Computed values

compound; space group; theory; result
Y2Ir3ZnGe4; P-4m2, No. 115; DFT-r2SCAN; "Fermi-level DOS projected onto Y 4d orbitals (per eV per Y atom) 0.60; Fermi-level DOS projected onto Ir 5d orbitals (per eV per Ir atom) 0.56; Fermi-level DOS projected onto Zn 3d orbitals (per eV per Zn atom) 0.019; Fermi-level DOS projected onto Ge 4s orbitals (per eV per Ge atom) 0.025; Fermi-level DOS projected onto Ge 4p orbitals (per eV per Ge atom) 0.32"
Sr2NiPd4Sb3; P-4m2, No. 115; DFT-r2SCAN; "Fermi-level DOS projected onto Sr 4d orbitals (per eV per Sr atom) 0.35; Fermi-level DOS projected onto Ni 3d orbitals (per eV per Ni atom) 1.10; Fermi-level DOS projected onto Pd 4d orbitals (per eV per Pd atom) 0.30; Fermi-level DOS projected onto Sb 5s orbitals (per eV per Sb atom) 0.031; Fermi-level DOS projected onto Sb 5p orbitals (per eV per Sb atom) 0.52"
CaNiPdSi2; I-4m2, No. 119; DFT-r2SCAN; "Fermi-level DOS projected onto Ca 3d orbitals (per eV per Ca atom) 0.38; Fermi-level DOS projected onto Ni 3d orbitals (per eV per Ni atom) 0.77; Fermi-level DOS projected onto Pd 4d orbitals (per eV per Pd atom) 0.32; Fermi-level DOS projected onto Si 3p orbitals (per eV per Si atom) 0.45"
CoNi2; Immm; DFT-r2SCAN; "Fermi-level DOS projected onto Co 3d orbitals (per eV per Co atom) 0.81; Fermi-level DOS projected onto Ni 3d orbitals (per eV per Ni atom) 0.58"
LaRhGa5; P4/mmm; DFT-r2SCAN; "Fermi-level DOS projected onto La 5d orbitals (per eV per La atom) 0.30; Fermi-level DOS projected onto La 4f orbitals (per eV per La atom) 0.12; Fermi-level DOS projected onto Rh 4d orbitals (per eV per Rh atom) 0.30; Fermi-level DOS projected onto Ga 4s orbitals (per eV per Ga atom) 0.050; Fermi-level DOS projected onto Ga 4p orbitals (per eV per Ga atom) 0.21"
ScZr2NiCu2Ga3; Amm2; DFT-r2SCAN; "Fermi-level DOS projected onto Sc 3d orbitals (per eV per Sc atom) 0.98; Fermi-level DOS projected onto Zr 4d orbitals (per eV per Zr atom) 1.28; Fermi-level DOS projected onto Ni 3d orbitals (per eV per Ni atom) 0.37; Fermi-level DOS projected onto Cu 3d orbitals (per eV per Cu atom) 0.16; Fermi-level DOS projected onto Ga 4s orbitals (per eV per Ga atom) 0.014; Fermi-level DOS projected onto Ga 4p orbitals (per eV per Ga atom) 0.34"
CaMg3Ga2; Immm; DFT-r2SCAN; "Fermi-level DOS projected onto Ca 3d orbitals (per eV per Ca atom) 0.31; Fermi-level DOS projected onto Ga 4s orbitals (per eV per Ga atom) 0.018; Fermi-level DOS projected onto Ga 4p orbitals (per eV per Ga atom) 0.58"
Sr2Pd4GeSb3; P-4m2; DFT-r2SCAN; "Fermi-level DOS projected onto Sr 4d orbitals (per eV per Sr atom) 0.41; Fermi-level DOS projected onto Pd 4d orbitals (per eV per Pd atom) 0.36; Fermi-level DOS projected onto Ge 4s orbitals (per eV per Ge atom) 0.16; Fermi-level DOS projected onto Ge 4p orbitals (per eV per Ge atom) 0.42; Fermi-level DOS projected onto Sb 5s orbitals (per eV per Sb atom) 0.054; Fermi-level DOS projected onto Sb 5p orbitals (per eV per Sb atom) 0.63"
CaPt2Si; P6_222, No. 180; DFT-r2SCAN; "Fermi-level DOS projected onto Ca 3d orbitals (per eV per Ca atom) 0.20; Fermi-level DOS projected onto Pt 5d orbitals (per eV per Pt atom) 0.28; Fermi-level DOS projected onto Si 3p orbitals (per eV per Si atom) 0.36"
YSc5As6; C2/m; DFT-r2SCAN; "Fermi-level DOS projected onto Y 4d orbitals (per eV per Y atom) 0.12; Fermi-level DOS projected onto Sc 3d orbitals (per eV per Sc atom) 0.12; Fermi-level DOS projected onto As 4s orbitals (per eV per As atom) 0.00; Fermi-level DOS projected onto As 4p orbitals (per eV per As atom) 0.074"
Sc4PdGa2Al; R-3m, No. 166; DFT-r2SCAN; "Fermi-level DOS projected onto Sc 3d orbitals (per eV per Sc atom) 0.68; Fermi-level DOS projected onto Pd 4d orbitals (per eV per Pd atom) 0.31; Fermi-level DOS projected onto Ga 4s orbitals (per eV per Ga atom) 0.031; Fermi-level DOS projected onto Ga 4p orbitals (per eV per Ga atom) 0.19; Fermi-level DOS projected onto Al 3p orbitals (per eV per Al atom) 0.29"
ZnGa2Al; P4/mmm, No. 123; DFT-r2SCAN; "Fermi-level DOS projected onto Zn 3d orbitals (per eV per Zn atom) 0.012; Fermi-level DOS projected onto Ga 4s orbitals (per eV per Ga atom) 0.12; Fermi-level DOS projected onto Ga 4p orbitals (per eV per Ga atom) 0.25; Fermi-level DOS projected onto Al 3p orbitals (per eV per Al atom) 0.23"
La4Ir3; R-3m, No. 166; DFT-r2SCAN; "Fermi-level DOS projected onto La 5d orbitals (per eV per La atom) 0.36; Fermi-level DOS projected onto La 4f orbitals (per eV per La atom) 0.048; Fermi-level DOS projected onto Ir 5d orbitals (per eV per Ir atom) 0.17"
NbAu; P4/mmm, No. 123; DFT-r2SCAN; "Fermi-level DOS projected onto Nb 4d orbitals (per eV per Nb atom) 1.07; Fermi-level DOS projected onto Au 5d orbitals (per eV per Au atom) 0.18"
Au5InTe; P4/mmm, No. 123; DFT-r2SCAN; "Fermi-level DOS projected onto Au 5d orbitals (per eV per Au atom) 0.12; Fermi-level DOS projected onto In 5s orbitals (per eV per In atom) 0.16; Fermi-level DOS projected onto In 5p orbitals (per eV per In atom) 0.38; Fermi-level DOS projected onto Te 5s orbitals (per eV per Te atom) 0.016; Fermi-level DOS projected onto Te 5p orbitals (per eV per Te atom) 0.70"
Ni2RhPt6; C2/m; DFT-r2SCAN; "Fermi-level DOS projected onto Ni 3d orbitals (per eV per Ni atom) 0.32; Fermi-level DOS projected onto Rh 4d orbitals (per eV per Rh atom) 1.26; Fermi-level DOS projected onto Pt 5d orbitals (per eV per Pt atom) 0.67"